Calculated properties

r²SCAN predicts that Cu₂RuO₃ (copper ruthenium oxide) in P1̄, triclinic has a magnetic moment of 0.00 μB per atom.

r²SCAN predicts that MnTcO₄ (manganese technetium oxide) in I4₁md, tetragonal has a magnetic moment of 0.00 μB per atom.

r²SCAN gives scandium(III) fluoride in P3̄1c, trigonal a magnetic moment of 0.00 μB per atom.

r2SCAN+rVV10 gives Sn(OH)Br in I4̄, tetragonal a magnetic moment of 0.00 μB per atom.

r2SCAN+U gives Fe₁₇Ti₆O₃₂ (iron titanium oxide) in P1, triclinic a magnetic moment of 0.00 μB per atom.

r²SCAN predicts that the Y-Ni compound Y₅Ni₂ in C2/c, monoclinic has a magnetic moment of 0.00 μB per atom.

r2SCAN+rVV10 gives SnIrO₄ (tin iridium oxide) in Pmma, orthorhombic (remark: the magnetic order is undecided) a magnetic moment of 0.01 μB per atom.

r2SCAN+rVV10 predicts that InGeSe in R3̄m, rhombohedral has a magnetic moment of 0.00 μB per atom.

r2SCAN+rVV10 predicts that CrSiTeO₇ in P2₁, monoclinic (remark: the magnetic order is undecided) has a magnetic moment of 0.20 μB per atom.

r2SCAN+rVV10 predicts that ZnSeF₆ in P3̄1c, trigonal has a magnetic moment of 0.00 μB per atom.

r²SCAN gives GeNb₂O₅ in P1̄, triclinic a magnetic moment of 0.00 μB per atom.

r2SCAN+rVV10 gives MoH2F8 in P21 a magnetic moment of 0.00 μB per atom.